tetragonal CaGe₂Pd₂(1 0 0) in #139, thickness t = 4.4 Å by optB88-vdW (remark: doubtful: it includes the strain energy of another functional's geometry) => specific surface energy 1.01 J/m^2
galena (PbS) in Fm-3m, (001) surface, 12.0 Å film by DFT (PBE) => VBM depth below vacuum 4.51 eV [lab value: PbS (Fm-3m): ionisation energy = 5 eV (photoemission threshold)]
trigonal GaInN₂ in #156, neutral Ga-site vacancy (site 1 of 2), +1.5% biaxial epitaxial strain on (0001) (ordered-phase indexing), 32-atom simulation cell by DFT (PBEsol) (remark: doubtful: the moment doesn't fit the electron count, so bands are partly filled on this k-mesh) => net spin magnetic moment per cell 2.773 μB, largest local magnetic moment (spin contribution) 0.449 μB
trigonal Hf₃SSe₅ in #157, atomically thin sheet, 1 monolayer by rev-vdW-DF2 => CBM depth below vacuum 5.14 eV
InAs, (110) film, about 9 Å thick by DFT (PBEsol) => a-axis lattice constant 4.298 angstrom, unit-cell edge length b 6.078 angstrom, ⟨dNN⟩ 2.616 angstrom, vertical height h between the lowest and highest atoms 7.022 angstrom
LaYAl2O6 in R32, Zr substituting for Y, 1 in 4 by DFT (PBE) => energy of substitution 3.36 eV
trigonal magnesium tin nitride (MgSnN₂) in #156, (112̄0) facet, thickness t = 6.8 Å by rev-vdW-DF2 => CBM depth below vacuum 4.93 eV
CHf₂Sn MAX phase, neutral N interstitial defect, 32-atom host supercell by DFT (PBEsol) => mean density of states in a window of roughly ±0.4 eV centred on EF 0.325 states/eV per atom